DFT results

CGe3Pb6 [R3m, no. 160] | HSE06 hybrid DFT | theoretical band-gap energy 0.0 eV
Al2Ge2Mg [P-3m1, no. 164] | r2SCAN+rVV10 | theoretical band-gap energy 0.0 eV
Ca2Pd4SiGeP2 [Amm2] | DFT (PBEsol) | Debye temperature from elastic constants 333.4 K
B2C2Mg [I4/mcm, no. 140] | DFT (PBEsol) | hole conductivity effective mass (directional harmonic mean) 0.367 m_e